DFT results

SnSi3 [Fmm2], +2% uniaxial strain along [001] by GFN1-xTB (tight binding) (remark: without LO-TO splitting) -> highest zone-center phonon frequency 471 cm⁻¹
rhombohedral GaInAsSb [R3m, #160], +4.5% uniaxial strain along [0001] by vdW-DF-cx (remark: without LO-TO splitting) -> highest zone-center phonon frequency 220 cm⁻¹